Computed values

Ba₈Zn₇RhC₈O₂₄F₁₆ [Pm]
functional: r²SCAN
remark: the magnetic order is undecided
largest atomic magnetic moment: 0.67 μ_B
magnetisation μ0M: 0.01 T
energetic preference for ferromagnetism over the lowest-lying alternative ordering: 0.0 meV per magnetic atom